Relaxed structures from a DFT study of the etch step *ReF4 + *F → ReF5(g) (the Re is an adatom, and takes F from the terrace) on Re(0001) with 3.8 F per nm² on its terrace

They can include metastable forms and reference structures, such as a clean host or a free molecule. Learned potentials proposed many of the starting structures, and made any amorphous part.

A slab (F8Re65), relaxed in r2SCAN+rVV10 with the first 32 atoms held:
73
Lattice="11.006 0 0 -5.503 9.5315 0 0 0 22.5" pbc="T T F"
Re 0 1.589 6
Re 2.752 1.589 6
Re 5.503 1.589 6
Re 8.255 1.589 6
Re -1.376 3.971 6
Re 1.376 3.971 6
Re 4.127 3.971 6
Re 6.879 3.971 6
Re -2.752 6.354 6
Re 0 6.354 6
Re 2.752 6.354 6
Re 5.503 6.354 6
Re -4.127 8.737 6
Re -1.376 8.737 6
Re 1.376 8.737 6
Re 4.127 8.737 6
Re 1.376 0.794 8.226
Re 4.127 0.794 8.226
Re 6.879 0.794 8.226
Re 9.63 0.794 8.226
Re 0 3.177 8.226
Re 2.752 3.177 8.226
Re 5.503 3.177 8.226
Re 8.255 3.177 8.226
Re -1.376 5.56 8.226
Re 1.376 5.56 8.226
Re 4.127 5.56 8.226
Re 6.879 5.56 8.226
Re -2.752 7.943 8.226
Re 0 7.943 8.226
Re 2.752 7.943 8.226
Re 5.503 7.943 8.226
Re 1.361 3.985 10.449
Re -0.009 1.583 10.526
Re 2.768 1.569 10.527
Re 5.484 1.589 10.525
Re 8.262 1.588 10.507
Re -1.375 3.983 10.531
Re 4.127 3.984 10.549
Re 6.868 3.982 10.502
Re -2.76 6.349 10.532
Re 5.502 6.348 10.531
Re -0.003 6.357 10.493
Re 2.753 6.352 10.519
Re -4.133 8.729 10.547
Re 1.384 8.739 10.507
Re -1.379 8.751 10.513
Re 4.132 8.737 10.565
Re 6.877 0.777 12.573
Re 9.603 0.824 12.645
Re 1.364 0.874 12.612
Re 0.058 3.138 12.605
Re 2.667 3.172 12.632
Re 5.625 3.17 12.622
Re 8.261 3.157 12.561
Re 1.397 5.568 12.564
Re -1.353 5.657 12.631
Re -2.686 7.928 12.593
Re 0.01 7.944 12.562
Re 2.693 7.907 12.627
Re 5.496 7.87 12.644
Re 4.155 0.784 12.705
Re 4.135 5.548 12.662
Re 6.887 5.577 12.739
F -1.327 4.004 14.058
F 4.099 8.707 14.132
F -4.087 8.771 14.064
Re 3.878 3.172 14.684
F 7.016 5.581 14.658
F 5.851 3.007 14.755
F 4.074 5.133 14.901
F 3.94 1.222 14.981
F 2.416 3.383 15.827

A slab (F8Re65, net moment 1.1 μB), relaxed in r2SCAN+rVV10 with the first 32 atoms held:
73
Lattice="11.006 0 0 -5.503 9.5315 0 0 0 22.5" pbc="T T F"
Re 0 1.589 6
Re 2.752 1.589 6
Re 5.503 1.589 6
Re 8.255 1.589 6
Re -1.376 3.971 6
Re 1.376 3.971 6
Re 4.127 3.971 6
Re 6.879 3.971 6
Re -2.752 6.354 6
Re 0 6.354 6
Re 2.752 6.354 6
Re 5.503 6.354 6
Re -4.127 8.737 6
Re -1.376 8.737 6
Re 1.376 8.737 6
Re 4.127 8.737 6
Re 1.376 0.794 8.226
Re 4.127 0.794 8.226
Re 6.879 0.794 8.226
Re 9.63 0.794 8.226
Re 0 3.177 8.226
Re 2.752 3.177 8.226
Re 5.503 3.177 8.226
Re 8.255 3.177 8.226
Re -1.376 5.56 8.226
Re 1.376 5.56 8.226
Re 4.127 5.56 8.226
Re 6.879 5.56 8.226
Re -2.752 7.943 8.226
Re 0 7.943 8.226
Re 2.752 7.943 8.226
Re 5.503 7.943 8.226
Re -0.008 1.582 10.526
Re 2.77 1.568 10.535
Re 5.487 1.586 10.521
Re 8.262 1.588 10.506
Re -1.377 3.983 10.532
Re 1.361 3.984 10.452
Re 6.868 3.98 10.502
Re -2.762 6.349 10.534
Re 5.501 6.347 10.534
Re -0.004 6.356 10.494
Re 2.752 6.351 10.522
Re -4.134 8.728 10.549
Re -1.381 8.749 10.514
Re 1.383 8.736 10.508
Re 4.123 3.982 10.551
Re 4.131 8.736 10.565
Re 6.875 0.778 12.57
Re 9.601 0.823 12.644
Re 1.361 0.873 12.615
Re 0.054 3.137 12.6
Re 2.673 3.175 12.623
Re 5.615 3.166 12.602
Re 8.253 3.154 12.564
Re 1.394 5.568 12.569
Re -1.355 5.657 12.632
Re -2.687 7.926 12.595
Re 0.006 7.943 12.565
Re 2.69 7.909 12.626
Re 5.492 7.87 12.647
Re 4.147 0.79 12.709
Re 4.131 5.55 12.666
Re 6.884 5.577 12.741
F -1.334 4 14.056
F 4.093 8.713 14.133
F -4.089 8.769 14.067
F 5.784 3.083 14.738
Re 3.814 3.163 14.736
F 7.017 5.586 14.66
F 4.008 5.12 14.939
F 3.946 1.195 14.965
F 2.356 3.235 15.898

A slab (F8Re65), relaxed in r2SCAN+rVV10 with the first 32 atoms held:
73
Lattice="11.006 0 0 -5.503 9.5315 0 0 0 22.5" pbc="T T F"
Re 0 1.589 6
Re 2.752 1.589 6
Re 5.503 1.589 6
Re 8.255 1.589 6
Re -1.376 3.971 6
Re 1.376 3.971 6
Re 4.127 3.971 6
Re 6.879 3.971 6
Re -2.752 6.354 6
Re 0 6.354 6
Re 2.752 6.354 6
Re 5.503 6.354 6
Re -4.127 8.737 6
Re -1.376 8.737 6
Re 1.376 8.737 6
Re 4.127 8.737 6
Re 1.376 0.794 8.226
Re 4.127 0.794 8.226
Re 6.879 0.794 8.226
Re 9.63 0.794 8.226
Re 0 3.177 8.226
Re 2.752 3.177 8.226
Re 5.503 3.177 8.226
Re 8.255 3.177 8.226
Re -1.376 5.56 8.226
Re 1.376 5.56 8.226
Re 4.127 5.56 8.226
Re 6.879 5.56 8.226
Re -2.752 7.943 8.226
Re 0 7.943 8.226
Re 2.752 7.943 8.226
Re 5.503 7.943 8.226
Re 5.52 6.367 10.447
Re -0.011 1.605 10.513
Re 2.757 1.6 10.513
Re -1.366 3.96 10.526
Re 1.381 3.955 10.546
Re 4.113 3.955 10.508
Re 6.884 3.964 10.509
Re 0.012 6.346 10.488
Re -2.753 6.369 10.523
Re -4.123 8.74 10.495
Re -1.38 8.742 10.519
Re 1.381 8.741 10.536
Re 4.115 8.732 10.515
Re 5.51 1.583 10.559
Re 8.243 1.583 10.564
Re 2.748 6.362 10.556
Re 1.368 0.796 12.544
Re -1.398 5.552 12.545
Re 4.07 0.774 12.608
Re 9.691 0.754 12.601
Re 8.273 3.208 12.618
Re 5.511 3.256 12.609
Re 6.822 5.513 12.605
Re 1.25 5.568 12.63
Re 4.204 5.563 12.632
Re 0.004 7.947 12.573
Re 5.488 7.955 12.558
Re 6.873 0.722 12.677
Re 2.743 3.181 12.674
Re 2.743 7.932 12.686
Re -2.755 8.028 12.651
Re -0.016 3.154 12.791
F 5.454 1.645 14.09
F 8.288 1.57 14.123
F -2.815 6.372 14.08
F -0.078 3.105 14.699
Re 3.033 5.595 14.7
F 1.06 5.585 14.766
F 2.901 3.649 14.969
F 2.884 7.547 14.957
F 4.521 5.657 15.825

A slab (F8Re65, net moment 1.1 μB), relaxed in r2SCAN+rVV10 with the first 32 atoms held:
73
Lattice="11.006 0 0 -5.503 9.5315 0 0 0 22.5" pbc="T T F"
Re 0 1.589 6
Re 2.752 1.589 6
Re 5.503 1.589 6
Re 8.255 1.589 6
Re -1.376 3.971 6
Re 1.376 3.971 6
Re 4.127 3.971 6
Re 6.879 3.971 6
Re -2.752 6.354 6
Re 0 6.354 6
Re 2.752 6.354 6
Re 5.503 6.354 6
Re -4.127 8.737 6
Re -1.376 8.737 6
Re 1.376 8.737 6
Re 4.127 8.737 6
Re 1.376 0.794 8.226
Re 4.127 0.794 8.226
Re 6.879 0.794 8.226
Re 9.63 0.794 8.226
Re 0 3.177 8.226
Re 2.752 3.177 8.226
Re 5.503 3.177 8.226
Re 8.255 3.177 8.226
Re -1.376 5.56 8.226
Re 1.376 5.56 8.226
Re 4.127 5.56 8.226
Re 6.879 5.56 8.226
Re -2.752 7.943 8.226
Re 0 7.943 8.226
Re 2.752 7.943 8.226
Re 5.503 7.943 8.226
Re -0.01 1.603 10.512
Re 2.758 1.599 10.513
Re -1.366 3.96 10.526
Re 1.379 3.952 10.542
Re 4.112 3.955 10.517
Re 6.884 3.964 10.511
Re 0.01 6.347 10.486
Re -2.75 6.369 10.524
Re 5.52 6.367 10.451
Re -4.121 8.74 10.497
Re -1.378 8.742 10.519
Re 1.382 8.742 10.537
Re 4.116 8.732 10.518
Re 5.511 1.582 10.56
Re 8.245 1.584 10.566
Re 2.752 6.361 10.553
Re 1.371 0.796 12.544
Re -1.391 5.552 12.549
Re 4.072 0.772 12.609
Re 9.694 0.758 12.603
Re 8.275 3.209 12.62
Re 5.515 3.254 12.612
Re 6.826 5.513 12.602
Re 1.262 5.564 12.607
Re 4.201 5.564 12.622
Re 0.006 7.944 12.573
Re 5.49 7.957 12.563
Re 6.878 0.721 12.68
Re 2.752 3.182 12.681
Re 2.746 7.934 12.685
Re -2.753 8.027 12.652
Re -0.012 3.158 12.789
F 5.459 1.638 14.092
F 8.294 1.573 14.125
F -2.81 6.37 14.082
F -0.06 3.135 14.697
F 1.127 5.612 14.746
Re 3.096 5.581 14.746
F 2.913 3.615 14.937
F 2.932 7.539 14.969
F 4.55 5.55 15.915

A slab (F8Re65), relaxed in r2SCAN+rVV10 with the first 32 atoms held:
73
Lattice="11.006 0 0 -5.503 9.5315 0 0 0 22.5" pbc="T T F"
Re 0 1.589 6
Re 2.752 1.589 6
Re 5.503 1.589 6
Re 8.255 1.589 6
Re -1.376 3.971 6
Re 1.376 3.971 6
Re 4.127 3.971 6
Re 6.879 3.971 6
Re -2.752 6.354 6
Re 0 6.354 6
Re 2.752 6.354 6
Re 5.503 6.354 6
Re -4.127 8.737 6
Re -1.376 8.737 6
Re 1.376 8.737 6
Re 4.127 8.737 6
Re 1.376 0.794 8.226
Re 4.127 0.794 8.226
Re 6.879 0.794 8.226
Re 9.63 0.794 8.226
Re 0 3.177 8.226
Re 2.752 3.177 8.226
Re 5.503 3.177 8.226
Re 8.255 3.177 8.226
Re -1.376 5.56 8.226
Re 1.376 5.56 8.226
Re 4.127 5.56 8.226
Re 6.879 5.56 8.226
Re -2.752 7.943 8.226
Re 0 7.943 8.226
Re 2.752 7.943 8.226
Re 5.503 7.943 8.226
Re -0.008 1.598 10.538
Re 2.759 1.583 10.459
Re 5.501 1.602 10.524
Re 8.255 1.584 10.548
Re 1.377 3.969 10.484
Re 6.878 3.957 10.505
Re 2.76 6.349 10.496
Re 5.489 6.349 10.503
Re -2.74 6.359 10.509
Re -0.005 6.367 10.542
Re -4.12 8.73 10.487
Re 1.377 8.737 10.525
Re 4.122 8.746 10.511
Re -1.347 3.956 10.556
Re 4.131 3.976 10.578
Re -1.373 8.725 10.559
Re 4.096 0.836 12.545
Re 1.387 5.509 12.527
Re 6.9 5.571 12.54
Re 9.667 0.738 12.634
Re 1.346 0.82 12.552
Re 6.842 0.764 12.609
Re 8.261 3.264 12.603
Re -1.444 5.513 12.632
Re -2.828 7.937 12.646
Re 2.761 7.922 12.579
Re 5.533 7.974 12.561
Re 2.716 3.13 12.705
Re 5.548 3.172 12.684
Re 4.15 5.626 12.674
Re 0.084 7.989 12.696
Re 0.036 3.156 12.881
F 8.218 1.618 14.072
F -0.04 6.344 14.102
F -1.396 8.758 14.112
F -0.332 3.184 14.738
F 5.592 3.128 14.847
Re 3.684 3.699 14.813
F 4.255 5.602 14.841
F 2.225 4.446 15.694
F 3.474 2.105 15.752

A slab (F8Re65, net moment 1 μB), relaxed in r2SCAN+rVV10 with the first 32 atoms held:
73
Lattice="11.006 0 0 -5.503 9.5315 0 0 0 22.5" pbc="T T F"
Re 0 1.589 6
Re 2.752 1.589 6
Re 5.503 1.589 6
Re 8.255 1.589 6
Re -1.376 3.971 6
Re 1.376 3.971 6
Re 4.127 3.971 6
Re 6.879 3.971 6
Re -2.752 6.354 6
Re 0 6.354 6
Re 2.752 6.354 6
Re 5.503 6.354 6
Re -4.127 8.737 6
Re -1.376 8.737 6
Re 1.376 8.737 6
Re 4.127 8.737 6
Re 1.376 0.794 8.226
Re 4.127 0.794 8.226
Re 6.879 0.794 8.226
Re 9.63 0.794 8.226
Re 0 3.177 8.226
Re 2.752 3.177 8.226
Re 5.503 3.177 8.226
Re 8.255 3.177 8.226
Re -1.376 5.56 8.226
Re 1.376 5.56 8.226
Re 4.127 5.56 8.226
Re 6.879 5.56 8.226
Re -2.752 7.943 8.226
Re 0 7.943 8.226
Re 2.752 7.943 8.226
Re 5.503 7.943 8.226
Re -0.009 1.6 10.539
Re 2.759 1.583 10.465
Re 5.503 1.6 10.523
Re 8.254 1.584 10.549
Re 1.377 3.969 10.485
Re 6.879 3.958 10.502
Re 2.761 6.349 10.497
Re -2.74 6.361 10.51
Re -0.005 6.368 10.542
Re 5.491 6.35 10.504
Re -4.119 8.73 10.488
Re 1.377 8.736 10.524
Re 4.122 8.746 10.512
Re -1.347 3.957 10.558
Re 4.129 3.975 10.576
Re -1.373 8.726 10.561
Re 1.382 5.508 12.53
Re 6.901 5.571 12.543
Re 9.667 0.738 12.634
Re 1.346 0.821 12.553
Re 4.096 0.838 12.554
Re 6.841 0.763 12.609
Re 8.259 3.264 12.604
Re -1.446 5.514 12.633
Re -2.829 7.939 12.645
Re 2.76 7.92 12.579
Re 5.53 7.973 12.564
Re 2.72 3.138 12.704
Re 5.547 3.171 12.66
Re 4.145 5.625 12.667
Re 0.083 7.987 12.695
Re 0.034 3.155 12.89
F 8.214 1.618 14.071
F -0.048 6.345 14.104
F -1.397 8.76 14.11
F -0.341 3.16 14.743
F 5.555 3.163 14.823
F 4.208 5.565 14.831
Re 3.625 3.663 14.861
F 3.45 2.071 15.816
F 2.172 4.37 15.788

A slab (F3Re64), relaxed in r2SCAN+rVV10 with the first 32 atoms held:
67
Lattice="11.006 0 0 -5.503 9.5315 0 0 0 22.5" pbc="T T F"
Re 0 1.589 6
Re 2.752 1.589 6
Re 5.503 1.589 6
Re 8.255 1.589 6
Re -1.376 3.971 6
Re 1.376 3.971 6
Re 4.127 3.971 6
Re 6.879 3.971 6
Re -2.752 6.354 6
Re 0 6.354 6
Re 2.752 6.354 6
Re 5.503 6.354 6
Re -4.127 8.737 6
Re -1.376 8.737 6
Re 1.376 8.737 6
Re 4.127 8.737 6
Re 1.376 0.794 8.226
Re 4.127 0.794 8.226
Re 6.879 0.794 8.226
Re 9.63 0.794 8.226
Re 0 3.177 8.226
Re 2.752 3.177 8.226
Re 5.503 3.177 8.226
Re 8.255 3.177 8.226
Re -1.376 5.56 8.226
Re 1.376 5.56 8.226
Re 4.127 5.56 8.226
Re 6.879 5.56 8.226
Re -2.752 7.943 8.226
Re 0 7.943 8.226
Re 2.752 7.943 8.226
Re 5.503 7.943 8.226
Re -0.004 1.586 10.528
Re 2.753 1.586 10.509
Re 5.502 1.588 10.519
Re -1.378 3.971 10.53
Re 1.372 3.974 10.516
Re 4.132 3.972 10.51
Re 6.88 3.966 10.516
Re -2.748 6.358 10.525
Re 2.751 6.351 10.516
Re 5.499 6.352 10.502
Re -4.121 8.734 10.516
Re 1.374 8.736 10.524
Re 4.125 8.741 10.521
Re 8.253 1.587 10.563
Re 0 6.359 10.565
Re -1.376 8.731 10.563
Re 1.357 0.812 12.599
Re 6.847 0.771 12.625
Re 9.673 0.755 12.649
Re 4.117 0.854 12.605
Re 0.035 3.166 12.611
Re 2.752 3.168 12.586
Re 5.474 3.185 12.6
Re 8.251 3.258 12.648
Re -1.436 5.499 12.642
Re 1.417 5.529 12.62
Re 4.133 5.568 12.605
Re 6.873 5.559 12.571
Re -2.831 7.922 12.648
Re 2.772 7.925 12.597
Re 5.51 7.936 12.587
Re 0.066 7.992 12.664
F 8.22 1.619 14.111
F -0.026 6.346 14.109
F -1.408 8.765 14.121

A slab (F8Re65, net moment 1.1 μB), relaxed in r2SCAN+rVV10 with the first 32 atoms held:
73
Lattice="11.006 0 0 -5.503 9.5315 0 0 0 22.5" pbc="T T F"
Re 0 1.589 6
Re 2.752 1.589 6
Re 5.503 1.589 6
Re 8.255 1.589 6
Re -1.376 3.971 6
Re 1.376 3.971 6
Re 4.127 3.971 6
Re 6.879 3.971 6
Re -2.752 6.354 6
Re 0 6.354 6
Re 2.752 6.354 6
Re 5.503 6.354 6
Re -4.127 8.737 6
Re -1.376 8.737 6
Re 1.376 8.737 6
Re 4.127 8.737 6
Re 1.376 0.794 8.226
Re 4.127 0.794 8.226
Re 6.879 0.794 8.226
Re 9.63 0.794 8.226
Re 0 3.177 8.226
Re 2.752 3.177 8.226
Re 5.503 3.177 8.226
Re 8.255 3.177 8.226
Re -1.376 5.56 8.226
Re 1.376 5.56 8.226
Re 4.127 5.56 8.226
Re 6.879 5.56 8.226
Re -2.752 7.943 8.226
Re 0 7.943 8.226
Re 2.752 7.943 8.226
Re 5.503 7.943 8.226
Re -0.006 1.603 10.513
Re 2.748 1.591 10.468
Re 5.516 1.592 10.546
Re -1.367 3.964 10.525
Re 1.373 3.964 10.547
Re 4.122 3.989 10.549
Re 6.883 3.974 10.522
Re -0.006 6.343 10.466
Re 2.765 6.343 10.534
Re -2.76 6.361 10.536
Re 5.493 6.353 10.525
Re -4.129 8.727 10.501
Re -1.378 8.735 10.493
Re 1.382 8.748 10.51
Re 4.136 8.742 10.507
Re 8.253 1.59 10.57
Re 1.366 0.777 12.54
Re -0.001 7.961 12.549
Re 4.096 0.741 12.559
Re 9.701 0.795 12.621
Re 5.539 3.246 12.61
Re 8.296 3.214 12.63
Re 6.822 5.517 12.621
Re -1.368 5.554 12.569
Re -2.76 8.017 12.647
Re 2.772 7.959 12.57
Re 5.47 7.959 12.592
Re 6.893 0.73 12.687
Re 2.825 3.058 12.678
Re 0.039 3.208 12.682
Re 4.135 5.56 12.71
Re 1.323 5.702 12.659
F 5.475 1.617 14.091
F 8.31 1.588 14.149
F -2.802 6.383 14.094
Re 2.077 4.415 14.706
F 3.093 2.722 14.823
F 1.128 6.148 14.833
F 0.352 3.421 14.864
F 3.815 5.374 14.896
F 2.05 4.409 16.602

A slab (F8Re65, net moment 1.1 μB), relaxed in r2SCAN+rVV10 with the first 32 atoms held:
73
Lattice="11.006 0 0 -5.503 9.5315 0 0 0 22.5" pbc="T T F"
Re 0 1.589 6
Re 2.752 1.589 6
Re 5.503 1.589 6
Re 8.255 1.589 6
Re -1.376 3.971 6
Re 1.376 3.971 6
Re 4.127 3.971 6
Re 6.879 3.971 6
Re -2.752 6.354 6
Re 0 6.354 6
Re 2.752 6.354 6
Re 5.503 6.354 6
Re -4.127 8.737 6
Re -1.376 8.737 6
Re 1.376 8.737 6
Re 4.127 8.737 6
Re 1.376 0.794 8.226
Re 4.127 0.794 8.226
Re 6.879 0.794 8.226
Re 9.63 0.794 8.226
Re 0 3.177 8.226
Re 2.752 3.177 8.226
Re 5.503 3.177 8.226
Re 8.255 3.177 8.226
Re -1.376 5.56 8.226
Re 1.376 5.56 8.226
Re 4.127 5.56 8.226
Re 6.879 5.56 8.226
Re -2.752 7.943 8.226
Re 0 7.943 8.226
Re 2.752 7.943 8.226
Re 5.503 7.943 8.226
Re -0.007 1.599 10.525
Re 2.745 1.596 10.46
Re 5.519 1.59 10.506
Re -1.363 3.963 10.518
Re 1.373 3.964 10.547
Re 4.117 3.991 10.533
Re 6.885 3.98 10.506
Re -0.007 6.344 10.471
Re 2.766 6.346 10.548
Re 5.498 6.344 10.524
Re -2.763 6.36 10.536
Re -4.13 8.73 10.498
Re -1.379 8.731 10.488
Re 1.383 8.748 10.55
Re 4.128 8.74 10.521
Re 8.253 1.587 10.575
Re 1.368 0.757 12.549
Re 4.127 0.761 12.537
Re 5.538 3.187 12.556
Re 8.287 3.199 12.603
Re -1.354 5.548 12.569
Re 6.831 5.519 12.629
Re 2.817 7.934 12.62
Re -2.758 7.996 12.639
Re -0.022 7.951 12.555
Re 5.47 7.953 12.579
Re 6.823 0.848 12.709
Re 9.72 0.793 12.652
Re 2.858 3.047 12.674
Re 0.037 3.215 12.686
Re 4.136 5.572 12.719
Re 1.316 5.675 12.668
F -2.767 6.35 14.105
F 1.389 8.734 14.126
F 8.3 1.617 14.155
Re 2.103 4.362 14.707
F 3.151 2.684 14.829
F 1.133 6.079 14.828
F 0.374 3.378 14.869
F 3.827 5.355 14.893
F 2.1 4.343 16.603

A slab (F8Re65, net moment 1.1 μB), relaxed in r2SCAN+rVV10 with the first 32 atoms held:
73
Lattice="11.006 0 0 -5.503 9.5315 0 0 0 22.5" pbc="T T F"
Re 0 1.589 6
Re 2.752 1.589 6
Re 5.503 1.589 6
Re 8.255 1.589 6
Re -1.376 3.971 6
Re 1.376 3.971 6
Re 4.127 3.971 6
Re 6.879 3.971 6
Re -2.752 6.354 6
Re 0 6.354 6
Re 2.752 6.354 6
Re 5.503 6.354 6
Re -4.127 8.737 6
Re -1.376 8.737 6
Re 1.376 8.737 6
Re 4.127 8.737 6
Re 1.376 0.794 8.226
Re 4.127 0.794 8.226
Re 6.879 0.794 8.226
Re 9.63 0.794 8.226
Re 0 3.177 8.226
Re 2.752 3.177 8.226
Re 5.503 3.177 8.226
Re 8.255 3.177 8.226
Re -1.376 5.56 8.226
Re 1.376 5.56 8.226
Re 4.127 5.56 8.226
Re 6.879 5.56 8.226
Re -2.752 7.943 8.226
Re 0 7.943 8.226
Re 2.752 7.943 8.226
Re 5.503 7.943 8.226
Re 2.734 1.583 10.541
Re 5.508 1.574 10.51
Re 8.249 1.576 10.55
Re -1.372 3.979 10.479
Re 1.375 3.981 10.549
Re 4.123 3.981 10.462
Re 6.884 3.974 10.482
Re 2.744 6.349 10.524
Re -2.752 6.365 10.499
Re 0.016 6.353 10.521
Re 5.504 6.359 10.489
Re -4.12 8.748 10.524
Re -1.375 8.727 10.547
Re 4.121 8.738 10.513
Re 0.016 1.584 10.556
Re 1.371 8.733 10.578
Re 5.529 3.195 12.535
Re 9.674 0.729 12.621
Re 4.14 0.816 12.587
Re 8.222 3.221 12.57
Re -1.392 5.551 12.557
Re 4.155 5.589 12.567
Re 6.889 5.575 12.584
Re -2.802 7.923 12.626
Re 2.799 7.88 12.625
Re 5.502 7.952 12.569
Re 1.348 0.795 12.724
Re 6.833 0.824 12.684
Re 2.909 3.148 12.662
Re -0.132 3.173 12.686
Re 1.366 5.513 12.682
Re 0.015 7.85 12.655
F 8.281 1.575 14.114
F -1.391 8.722 14.111
F 1.397 8.677 14.145
Re 1.417 3.145 14.711
F -0.557 3.109 14.834
F 3.393 3.077 14.828
F 1.419 1.152 14.892
F 1.395 5.139 14.866
F 1.435 3.191 16.607
